Relaxed structures from a DFT study of a free-standing (110) film of 6 cation layers cut from rutile (P42/mnm) TiO2; 2×1 cell, bare, doped with 2 Al for Ti and 1 O vacancy per 38 Å² cell

They can include metastable forms, forms that only their symmetry keeps from distorting, and reference structures, such as a clean host or a free molecule. Many lattices were held, and may come from another functional. Learned potentials proposed many of the starting structures, and made any amorphous part.

A film (2 Al, 47 O and 22 Ti atoms), relaxed in r2SCAN+rVV10:
71
Lattice="5.9013 0 0 0 6.4826 0 0 0 32.8" pbc="T T F"
O 2.95 3.231 6.993
O 5.901 3.231 6.993
Ti 1.474 3.231 8.052
Ti 4.425 3.231 8.052
O 1.475 1.211 8.167
O 4.425 1.211 8.167
O 1.475 5.251 8.167
O 4.425 5.251 8.167
Ti 0 6.472 8.508
Ti 2.95 6.472 8.508
O 0 3.231 9.541
O 2.951 3.231 9.541
O 0 6.472 10.298
O 2.951 6.472 10.298
Ti 0.001 3.233 11.36
Ti 2.952 3.233 11.36
O 1.476 1.946 11.542
O 4.427 1.946 11.542
O 1.476 4.516 11.541
O 4.427 4.516 11.541
Ti 1.476 6.475 11.703
Ti 4.427 6.475 11.703
O 0.001 6.471 12.852
O 2.951 6.471 12.852
O 0.003 3.231 13.54
O 2.952 3.231 13.54
Ti 1.481 3.228 14.718
Ti 4.432 3.228 14.718
O 1.477 1.25 14.832
O 4.428 1.25 14.83
O 1.477 5.209 14.836
O 4.428 5.209 14.834
Ti 0.005 6.471 14.977
Ti 2.956 6.471 14.977
O 0 3.228 16.087
O 2.953 3.228 16.087
O 2.955 6.478 16.842
O 5.9 6.478 16.842
Ti 0 3.233 17.961
Ti 2.951 3.232 17.961
O 1.476 1.964 18.087
O 4.427 1.964 18.092
O 1.476 4.504 18.074
O 4.427 4.505 18.081
Ti 1.476 6.472 18.189
Ti 4.427 6.473 18.199
O 0.006 6.47 19.384
O 2.947 6.47 19.385
O 0.007 3.253 20.057
O 2.944 3.253 20.057
Ti 1.475 3.243 21.215
O 4.426 1.274 21.319
Ti 4.425 3.239 21.28
O 1.475 1.272 21.377
O 1.476 5.223 21.402
O 4.427 5.223 21.36
Ti 2.955 0.01 21.486
Ti 5.896 0.009 21.487
O 2.975 3.238 22.594
O 5.878 3.239 22.594
O 3.032 0.031 23.373
O 5.819 0.031 23.374
Al 0.191 3.491 24.299
Al 2.759 3.491 24.299
O 1.475 4.677 24.647
O 1.475 2.226 24.709
Ti 1.475 0.235 24.79
O 4.425 4.067 24.817
Ti 4.426 6.092 24.771
O 3.025 0.128 25.806
O 5.826 0.127 25.807

A film (2 Al, 47 O and 22 Ti atoms), relaxed in r2SCAN+rVV10:
71
Lattice="5.9013 0 0 0 6.4826 0 0 0 33" pbc="T T F"
O 2.939 3.238 6.986
O 5.889 3.238 6.986
Ti 1.463 3.239 8.045
Ti 4.414 3.239 8.045
O 1.463 1.218 8.155
O 4.414 1.218 8.156
O 1.463 5.259 8.153
O 4.414 5.259 8.154
Ti 2.938 6.48 8.495
Ti 5.889 6.48 8.496
O 2.939 3.239 9.534
O 5.89 3.239 9.534
O 2.939 6.477 10.286
O 5.89 6.477 10.286
Ti 2.939 3.234 11.353
Ti 5.889 3.234 11.355
O 1.464 1.951 11.529
O 4.414 1.951 11.529
O 1.463 4.521 11.534
O 4.414 4.521 11.534
Ti 1.465 6.475 11.69
Ti 4.412 6.475 11.69
O 2.939 6.477 12.84
O 5.889 6.478 12.842
O 2.94 3.227 13.527
O 5.889 3.228 13.528
Ti 1.467 3.226 14.707
Ti 4.414 3.226 14.708
O 1.463 1.248 14.824
O 4.415 1.248 14.825
O 1.462 5.208 14.817
O 4.416 5.208 14.818
Ti 5.89 6.468 14.949
Ti 2.939 6.468 14.974
O 2.937 3.233 16.071
O 5.89 3.228 16.071
O 2.936 6.463 16.832
O 5.891 6.462 16.831
Ti 5.888 3.218 17.944
Ti 2.937 3.223 17.956
O 1.466 1.951 18.063
O 4.409 1.951 18.057
O 1.458 4.496 18.076
O 4.417 4.496 18.07
Ti 1.445 6.461 18.184
Ti 4.428 6.46 18.175
O 5.884 0.006 19.374
O 2.942 6.46 19.385
O 2.942 3.217 20.027
O 5.881 3.195 20.025
Ti 1.434 3.204 21.248
Ti 4.407 3.207 21.209
O 1.443 5.201 21.323
Ti 2.932 0.002 21.4
O 4.394 1.246 21.409
O 1.481 1.251 21.362
O 4.432 5.199 21.359
Ti 5.892 6.445 21.562
O 0.006 3.272 22.554
O 2.931 3.258 22.559
O 2.867 6.19 23.341
O 0.053 0.058 23.409
Al 2.933 4.429 23.826
Al 5.681 3.543 24.296
O 1.377 4.336 24.717
O 4.412 4.678 24.673
O 4.88 2.061 24.763
Ti 4.363 0.364 24.858
Ti 1.252 6.269 24.936
O 2.734 0.43 25.746
O 5.793 6.451 26.014

A film (2 Al, 47 O and 22 Ti atoms), relaxed in r2SCAN+rVV10:
71
Lattice="5.9013 0 0 0 6.4826 0 0 0 32.7" pbc="T T F"
O 2.908 3.205 7.003
O 5.859 3.205 7.003
Ti 1.433 3.205 8.062
Ti 4.384 3.205 8.062
O 1.433 1.184 8.173
O 4.383 1.184 8.173
O 1.433 5.225 8.174
O 4.383 5.225 8.175
Ti 2.908 6.447 8.512
Ti 5.859 6.446 8.513
O 2.908 3.203 9.549
O 5.86 3.203 9.549
O 2.907 6.448 10.303
O 5.861 6.447 10.303
Ti 2.91 3.202 11.371
Ti 5.86 3.202 11.371
O 1.434 1.918 11.549
O 4.385 1.918 11.545
O 1.433 4.491 11.544
O 4.384 4.491 11.54
Ti 1.435 6.442 11.705
Ti 4.384 6.442 11.7
O 2.911 6.441 12.856
O 5.857 6.441 12.858
O 2.915 3.213 13.532
O 5.854 3.214 13.532
Ti 1.436 3.207 14.719
Ti 4.386 3.208 14.72
O 1.432 1.226 14.812
O 4.385 1.226 14.831
O 1.432 5.191 14.837
O 4.386 5.191 14.853
Ti 2.911 6.453 14.971
Ti 5.865 6.451 14.96
O 2.898 3.2 16.071
O 5.87 3.194 16.071
O 2.886 0 16.844
O 5.884 6.48 16.852
Ti 2.923 3.235 17.964
Ti 5.854 3.225 17.963
O 4.39 4.508 17.981
O 1.441 1.951 18.128
O 4.381 1.952 18.076
O 1.431 4.498 18.077
Ti 1.443 6.472 18.17
Ti 4.41 6.458 18.19
O 2.94 6.409 19.382
O 5.83 6.454 19.429
O 2.999 3.348 19.996
O 5.771 3.338 19.985
Ti 1.426 3.555 21.007
O 4.418 1.182 21.221
Al 4.393 2.971 21.158
O 1.367 5.373 21.217
O 1.402 1.473 21.283
Al 0.061 0.253 21.373
Ti 2.755 0.3 21.389
O 3.02 3.375 22.385
O 5.745 3.385 22.386
O 2.944 6.394 23.112
O 5.8 6.439 23.138
Ti 2.92 3.276 24.187
Ti 5.85 3.271 24.178
O 1.438 2.029 24.401
O 4.382 2.032 24.468
O 1.434 4.467 24.54
Ti 1.421 0.01 24.609
Ti 4.434 0.002 24.601
O 4.387 4.458 24.63
O 2.902 0.056 25.633
O 5.876 0.046 25.697

A film (2 Al, 47 O and 22 Ti atoms), relaxed in r2SCAN+rVV10:
71
Lattice="5.9013 0 0 0 6.4826 0 0 0 32.7" pbc="T T F"
O 2.937 3.254 6.993
O 5.887 3.254 6.993
Ti 1.461 3.255 8.053
Ti 4.411 3.255 8.053
O 1.462 1.235 8.168
O 4.412 1.235 8.169
O 1.462 5.276 8.163
O 4.413 5.276 8.163
Ti 2.937 0.013 8.505
Ti 5.888 0.013 8.505
O 2.938 3.257 9.541
O 5.889 3.257 9.541
O 2.938 0.009 10.296
O 5.89 0.009 10.296
Ti 2.939 3.251 11.363
Ti 5.89 3.251 11.362
O 1.464 1.967 11.533
O 4.414 1.967 11.531
O 1.463 4.54 11.543
O 4.414 4.54 11.541
Ti 1.464 0.009 11.697
Ti 4.416 0.009 11.695
O 5.889 0.018 12.849
O 2.94 0.018 12.851
O 2.942 3.242 13.527
O 5.888 3.243 13.527
Ti 1.463 3.249 14.712
Ti 4.415 3.248 14.714
O 1.465 1.268 14.838
O 4.412 1.267 14.846
O 1.465 5.232 14.807
O 4.413 5.232 14.817
Ti 2.938 0.004 14.955
Ti 5.89 0.003 14.967
O 2.936 3.27 16.067
O 5.894 3.267 16.068
O 0.002 6.45 16.837
O 2.923 6.452 16.845
O 1.467 1.956 18.027
O 4.413 1.958 17.996
Ti 2.941 3.255 17.955
Ti 5.897 3.252 17.961
O 1.462 4.51 18.111
O 4.417 4.503 18.112
Ti 1.464 0.03 18.174
Ti 4.398 0.038 18.172
O 2.966 0.025 19.422
O 5.86 0.046 19.372
O 2.951 3.115 19.988
O 5.888 3.114 19.996
Ti 4.409 3.528 21.031
O 1.518 1.129 21.242
Al 1.477 2.994 21.176
O 4.382 5.339 21.197
O 1.504 4.991 21.287
Ti 0.23 6.268 21.39
Al 2.819 6.271 21.37
O 2.995 3.054 22.396
O 5.858 3.056 22.395
O 5.84 0.01 23.136
O 3.004 6.481 23.147
Ti 2.952 3.151 24.198
Ti 5.89 3.155 24.203
O 1.467 4.395 24.433
O 4.418 4.393 24.477
O 1.465 1.963 24.568
O 4.418 1.969 24.627
Ti 1.476 6.417 24.628
Ti 4.371 6.419 24.607
O 2.924 6.38 25.707
O 5.898 6.375 25.652

A film (2 Al, 47 O and 22 Ti atoms), relaxed in r2SCAN+rVV10:
71
Lattice="5.9013 0 0 0 6.4826 0 0 0 33.1" pbc="T T F"
O 0.009 3.256 7.002
O 2.959 3.256 7.002
Ti 1.484 3.256 8.061
Ti 4.434 3.256 8.061
O 1.485 1.235 8.16
O 4.435 1.235 8.16
O 1.485 5.277 8.16
O 4.435 5.277 8.16
Ti 0.009 0.015 8.497
Ti 2.96 0.015 8.496
O 0.01 3.256 9.549
O 2.96 3.256 9.55
O 0.01 0.016 10.288
O 2.96 0.016 10.288
Ti 0.009 3.255 11.373
Ti 2.96 3.255 11.375
O 1.485 1.97 11.542
O 4.436 1.97 11.541
O 1.485 4.544 11.541
O 4.436 4.544 11.54
Ti 1.487 0.013 11.686
Ti 4.433 0.013 11.685
O 0.009 0.016 12.841
O 2.961 0.015 12.838
O 0.01 3.261 13.539
O 2.963 3.261 13.54
Ti 1.484 3.263 14.731
Ti 4.438 3.264 14.731
O 1.485 1.279 14.814
O 4.439 1.28 14.817
O 1.485 5.244 14.817
O 4.44 5.244 14.82
Ti 0.012 0.022 14.922
Ti 2.962 0.022 14.951
O 0.015 3.26 16.089
O 2.961 3.261 16.087
O 0.015 0.025 16.82
O 2.96 0.023 16.814
Ti 0.008 3.264 17.996
Ti 2.969 3.268 17.984
Ti 1.465 0.023 18.145
Ti 4.456 0.024 18.135
O 1.488 1.991 18.086
O 4.44 1.989 18.067
O 1.487 4.535 18.079
O 4.441 4.538 18.06
O 2.964 0.02 19.321
O 0.011 0.013 19.374
O 3.003 3.271 20.043
O 5.883 3.265 20.062
Al 2.96 0.051 21.108
Ti 1.507 3.193 21.097
Al 4.43 3.199 21.246
O 1.566 1.309 21.403
O 4.391 1.267 21.405
O 4.389 5.249 21.402
O 1.548 5.308 21.434
Ti 5.839 6.409 21.472
O 3.03 3.275 22.584
O 5.851 3.269 22.565
O 5.893 0.013 23.504
Ti 0.013 3.26 24.293
Ti 2.975 3.267 24.318
O 1.501 2.005 24.644
O 4.441 2.011 24.693
O 1.498 4.514 24.657
O 4.442 4.513 24.7
Ti 1.354 0.021 24.888
Ti 4.586 0.023 24.92
O 2.961 0.018 25.687
O 0.034 0.026 26.098

A film (2 Al, 47 O and 22 Ti atoms), relaxed in r2SCAN+rVV10:
71
Lattice="5.9013 0 0 0 6.4826 0 0 0 32.7" pbc="T T F"
O 0.015 3.264 7.006
O 2.967 3.264 7.006
Ti 1.491 3.268 8.066
Ti 4.442 3.268 8.067
O 1.491 5.291 8.142
O 4.441 5.291 8.146
O 1.491 1.246 8.158
O 4.441 1.247 8.162
Ti 0.016 0.025 8.483
Ti 2.965 0.025 8.483
O 0.017 3.276 9.553
O 2.964 3.276 9.553
O 0.02 0.012 10.276
O 2.96 0.012 10.276
Ti 0.015 3.255 11.385
Ti 2.964 3.255 11.385
O 1.491 1.972 11.526
O 4.441 1.972 11.514
O 4.441 4.551 11.545
O 1.49 4.55 11.556
Ti 1.49 0.013 11.673
Ti 4.441 0.014 11.654
O 0.007 0.038 12.822
O 2.973 0.038 12.822
O 0.002 3.221 13.534
O 2.981 3.221 13.534
Ti 4.44 3.242 14.691
O 1.491 5.227 14.721
O 1.491 1.251 14.823
Ti 1.49 3.25 14.802
O 4.442 5.228 14.785
O 4.442 1.25 14.869
Ti 0.018 6.472 14.885
Ti 2.961 6.472 14.885
O 0.056 3.278 16.088
O 2.93 3.279 16.088
O 0.1 6.367 16.79
O 2.885 6.366 16.79
Al 3.148 3.006 17.857
Al 5.741 3.006 17.857
O 4.444 1.787 17.975
O 1.494 2.177 17.985
O 4.444 4.36 17.969
Ti 1.494 0.343 18.06
Ti 4.445 6.234 18.075
O 0.081 6.374 19.238
O 2.906 6.374 19.238
O 0.049 3.298 19.776
O 2.942 3.298 19.776
Ti 4.447 3.312 20.942
Ti 1.496 3.317 20.985
O 1.495 1.304 21.137
O 4.446 1.301 21.106
O 1.496 5.2 21.229
O 4.446 5.2 21.17
Ti 0.024 0.053 21.329
Ti 2.97 0.053 21.328
O 0.002 3.232 22.352
O 2.99 3.233 22.352
O 0.014 0.046 23.154
O 2.979 0.046 23.154
Ti 0.019 3.262 24.15
Ti 2.974 3.262 24.15
O 1.497 2.05 24.508
O 4.448 2.051 24.521
O 1.497 4.487 24.475
O 4.448 4.487 24.487
Ti 1.498 0.025 24.631
Ti 4.448 0.025 24.634
O 0.024 0.017 25.694
O 2.97 0.017 25.694

A film (2 Al, 47 O and 22 Ti atoms), relaxed in r2SCAN+rVV10:
71
Lattice="5.9013 0 0 0 6.4826 0 0 0 32.7" pbc="T T F"
O 2.938 3.233 6.991
O 5.887 3.233 6.993
Ti 1.463 3.231 8.05
Ti 4.411 3.231 8.051
O 1.463 1.21 8.158
O 4.413 1.211 8.162
O 1.462 5.25 8.169
O 4.413 5.25 8.173
Ti 2.937 6.473 8.508
Ti 5.889 6.474 8.507
O 2.936 3.225 9.544
O 5.89 3.225 9.538
O 2.933 0.001 10.296
O 5.895 0.001 10.296
Ti 5.89 3.238 11.349
Ti 2.938 3.239 11.365
O 1.461 4.52 11.537
O 4.415 4.52 11.525
O 1.462 1.954 11.561
O 4.415 1.953 11.551
Ti 1.463 6.479 11.714
Ti 4.414 6.478 11.698
O 2.947 6.463 12.85
O 5.882 6.463 12.852
O 5.873 3.271 13.541
O 2.952 3.274 13.553
Ti 1.401 3.247 14.75
Ti 4.396 3.253 14.686
O 1.466 1.278 14.761
O 4.414 1.278 14.839
O 1.468 5.236 14.855
O 4.413 5.232 14.911
Ti 0.001 0.02 14.997
Ti 2.939 0.03 14.992
O 0.053 3.223 16.11
O 2.918 3.206 16.1
O 0.091 0.114 16.846
O 2.842 0.104 16.849
Ti 3.108 3.549 17.866
Al 5.79 3.492 17.891
O 4.476 2.158 18.009
O 1.436 4.402 18.032
O 4.453 4.702 17.982
Al 1.457 6.22 18.065
Ti 4.425 0.304 18.208
O 2.865 0.101 19.246
O 0.069 0.097 19.255
O 0.025 3.194 19.817
O 2.917 3.167 19.861
Ti 1.458 3.164 21.042
Ti 4.425 3.171 21.017
O 4.417 5.17 21.123
O 4.423 1.275 21.179
O 1.472 5.17 21.174
O 1.466 1.28 21.259
Ti 0 6.422 21.329
Ti 2.936 6.428 21.33
O 2.965 3.242 22.41
O 5.874 3.241 22.402
O 2.955 6.437 23.167
O 5.884 6.432 23.167
Ti 2.948 3.217 24.205
Ti 5.894 3.217 24.207
O 1.467 1.993 24.52
O 4.423 1.994 24.534
O 1.468 4.428 24.549
O 4.422 4.426 24.566
Ti 1.469 6.454 24.645
Ti 4.421 6.453 24.647
O 2.942 6.461 25.708
O 5.899 6.462 25.709

A film (2 Al, 47 O and 22 Ti atoms), relaxed in r2SCAN+rVV10:
71
Lattice="5.9013 0 0 0 6.4826 0 0 0 33" pbc="T T F"
O 2.944 3.236 6.983
O 5.895 3.235 6.984
Ti 1.469 3.237 8.043
Ti 4.419 3.237 8.042
O 1.473 1.216 8.14
O 4.416 1.215 8.139
O 1.472 5.257 8.137
O 4.417 5.257 8.136
Ti 2.945 6.477 8.466
Ti 5.895 6.478 8.483
O 2.945 3.239 9.534
O 5.894 3.237 9.531
O 2.947 6.474 10.267
O 5.894 6.476 10.263
Ti 2.943 3.235 11.359
Ti 5.895 3.234 11.354
O 1.469 1.95 11.52
O 4.419 1.95 11.524
O 1.468 4.52 11.526
O 4.419 4.52 11.531
Ti 1.498 6.477 11.664
Ti 4.392 6.478 11.668
O 2.943 0 12.825
O 5.898 6.479 12.805
O 5.897 3.226 13.535
O 2.936 3.235 13.55
Al 5.899 6.473 14.606
Ti 1.457 3.336 14.732
Ti 4.428 3.336 14.713
O 1.409 1.194 14.929
O 4.483 1.201 14.904
O 1.398 5.229 14.896
O 4.491 5.23 14.876
Ti 2.956 0.13 15.144
O 2.941 3.228 16.092
O 5.88 3.226 16.101
O 2.997 0.009 16.993
Ti 2.946 3.248 17.926
Ti 5.851 3.23 17.937
O 4.404 1.937 18.105
O 1.441 1.952 18.085
O 1.441 4.534 18.071
O 4.403 4.548 18.092
Al 4.268 -0.001 18.364
Ti 1.55 6.481 18.414
O 5.832 6.482 19.227
O 2.915 6.481 19.556
O 2.907 3.254 20.113
O 5.866 3.253 20.119
Ti 4.389 3.252 21.249
Ti 1.436 3.252 21.258
O 1.422 1.288 21.434
O 4.389 1.29 21.438
O 1.422 5.214 21.441
O 4.39 5.212 21.445
Ti 2.908 0.011 21.653
Ti 5.854 0.011 21.651
O 2.91 3.25 22.676
O 5.858 3.25 22.679
O 5.856 0.016 23.45
O 2.905 0.016 23.47
Ti 2.908 3.255 24.463
Ti 5.859 3.255 24.465
O 1.433 2.033 24.818
O 4.383 2.033 24.819
O 1.433 4.479 24.813
O 4.382 4.479 24.813
Ti 1.437 0.015 24.953
Ti 4.378 0.015 24.954
O 2.907 0.013 26.017
O 5.857 0.013 26.004
